DFT results

At the r2SCAN level, a Ga_Zn center in ZnIr4La2Ge3 (space group #115) (1 out of 4) shows a mean density of states in a window of roughly ±0.4 eV centred on E_F of 0.515 states/eV per atom. According to PBEsol, NiFe (space group P63/mmc) has a mean density of states in a window of roughly ±0.4 eV centred on E_F of 1.117 states/eV per atom, a spin polarization near E_F of -33.96 % and a highest spin moment of any atom of 2.436 Bohr magnetons. In experiments on Fe0.5Ni0.5 (alloy, Fm-3m), the ordered moment is 2.54 μB (single crystal, for Fe, 300 K, disordered, neutron scattering). At the PBEsol level, a Pb_Al center in Al2CuCoRh2Ti2 (space group #115) (1 out of 8) shows an a-axis length of 4.251 Å, a lattice parameter c of 6.033 Å, an average distance from the impurity site to the 8 nearest atoms of 2.722 Å and a relative variation of the volume per atom of 2.190 %. According to r2SCAN, Hf3TiC3N (space group Amm2) has an a-axis length of 3.206 Å, a lattice constant b of 6.403 Å, a lattice parameter c of 9.114 Å, a calculated density of 11.24 g cm⁻³, a mean nearest-neighbor separation of 2.245 Å and an average bond length from Ti to its 6 closest atoms of 2.242 Å. According to PBEsol, RhIr3V6 (space group #38) has a V/N of 13.3 Å³/atom. According to HSE06, a (100)-oriented Sc4GeS3 surface (space group #139) (film thickness 7.8 Å) has an E_vac − E_F of 3.08 eV. According to HISS, Cu3SbSe4 (space group #215) has a mean density of states in a window of roughly ±0.4 eV centred on E_F of 0.127 states/eV per atom. According to HSE06, a Rh_Ir center (13-fold site) in Ir3Si (space group #140) (4.17% Rh substitution) has a mean density of states in a window of roughly ±0.4 eV centred on E_F of 0.383 states/eV per atom. According to vdW-DF3-opt2, a (010)-oriented GeS2 surface (space group #43) (film thickness 9.4 Å) has a CBM depth below vacuum of 4.95 eV. According to PBEsol, a Ta_Cd center in wurtz-stannite CdAg2SiS4 (1 out of 4) (remark: doubtful: the moment doesn't fit the electron count, so bands are partly filled on this k-mesh) has a M_tot per cell of 0.861 Bohr magnetons and a highest spin moment of any atom of 0.195 Bohr magnetons. At the r2SCAN level, a (110)-oriented AgAu8 surface (space group #139) (film thickness 6.1 Å) shows a mean nearest-neighbor separation of 2.870 Å, a film thickness measured between the outermost atomic centers of 4.040 Å and a separation of the closest pair of atoms of 2.867 Å. At the BEEF-vdW level, a (110)-oriented GaNiRuMg surface (space group #216) (film thickness 10.5 Å) (remark: doubtful) shows a mean density of states in a window of roughly ±0.2 eV centred on E_F of 0.656 states/eV per atom. According to PBEsol, a Te_Cl center in SnCs2Cl4Br2 (space group #139) (1 out of 16) has a calculated widest DOS gap near the Fermi level E_F of 0.401 eV and a calculated energy gap between occupied and unoccupied states of 0.401 eV. At the HLE16 level, a (100)-oriented Cu2GeS2Te surface (space group #44) (film thickness 3.9 Å) shows a CBM depth below vacuum of 5.21 eV. At the OFR2 level, a Mg_Ru center (site 2 of 2) in 9R-RuBaO3 (1 out of 6) (remark: doubtful: it includes the strain energy of another functional's geometry) shows a substitution energy of -2.76 eV. According to HSE06, Ga6Ni5 (space group #71) has a mean density of states in a window of roughly ±0.4 eV centred on E_F of 0.298 states/eV per atom. According to r2SCAN+SOC, a Cd_W center in Al12W (space group #204) (1 out of 4) (remark: doubtful: it includes the strain energy of another functional's geometry) has a substitution energy of 2.21 eV. According to SG4, a V_Ga^{×} center in GaPtRh2Sc4 (space group #166) (relative to the pure elements, supercell of 32 atoms) (remark: doubtful: it includes the strain energy of another functional's geometry) has a defect formation enthalpy ΔH_f of 1.55 eV. At the r2SCAN level, Pt14CoV (space group #123) shows a mean density of states in a window of roughly ±0.4 eV centred on E_F of 1.089 states/eV per atom, a spin polarization near E_F of 4.82 % and a highest spin moment of any atom of 2.332 Bohr magnetons. At the HSE06 level, a Pb_Bi center in Bi2Cs3Cl9 (space group #150) (1 out of 4) shows a substitution energy of 0.99 eV. At the HSE06 level, a (010)-oriented Al2BAs3 surface (space group #44) (film thickness 22.8 Å) shows a surface energy per unit area of 1.04 J m-2. At the LDA level, a (0001)-oriented NiPd3Sb8 surface (space group #148) (film thickness 7.4 Å) shows an E_vac − E_F of 4.75 eV. At the PET-OMat-S (machine-learned potential) level, a Te_Bi center in BiNa2Cs (space group #164) (1 out of 8) shows a substitution energy of -1.61 eV. According to r2SCAN+rVV10, a neutral O interstitial in Cu2NiSnO4 (space group P2/m) (32-atom cell) has a M_tot per cell of 10 Bohr magnetons and a highest spin moment of any atom of 1.663 Bohr magnetons. At the r2SCAN+D3(BJ) level, MoTa4S10 (space group #160) shows an a-axis length of 3.293 Å and a lattice parameter c of 91.34 Å. According to rMS-RPBEl, a (001)-oriented Al12Cr surface (space group #204) (film thickness 3.7 Å) (remark: doubtful) has a net spin moment of 0.35 μ_B/atom. At the SOGGA level, a Bi_Ru center in Ru2ZrBa3O9 (space group #194) (1 out of 4) (remark: doubtful: it includes the strain energy of another functional's geometry) shows a substitution energy of 1.28 eV. At the PBEsol level, Cr substituting for Mo (site 1 of 3) in TaW3Mo3N7 (space group Cm) (1 in 9) shows a mean density of states in a window of roughly ±0.4 eV centred on E_F of 0.469 states/eV per atom, a spin polarization near E_F of 4.77 %, a M_tot per cell of 2.286 Bohr magnetons and a highest spin moment of any atom of 1.856 Bohr magnetons. At the r2SCAN level, a V_Se^{×} center in SnPd2Se3 (space group #147) (36-atom supercell) shows an average nearest-neighbor outward relaxation at the defect site of -0.097 Å and a maximum host-atom displacement of 0.385 Å. At the LAK level, an isolated sheet of PbO (space group #62) (4 ML) shows an electron effective mass of 0.29 m_0. According to PBEsol, Pt4RhCr (space group #8) has a net spin moment of 0.21 μ_B/atom. According to PET-MAD-S 1.6 (machine-learned potential), ordered Zr3Se0.5S1.5 (space group #38) has a Voigt–Reuss–Hill shear modulus of 45.08 GPa, a Hill Young's modulus E_H of 111.4 GPa, a highest Γ-point phonon frequency of the simulation cell of 299.9 cm⁻¹, an energy relative to the composition-weighted average of Zr3Se2 and Zr3S2 in their I4/mmm forms of 12.81 meV per atom, a ν (Hill average) of 0.236 and an aggregate compressional wave velocity V_P of 4.710 km s⁻¹.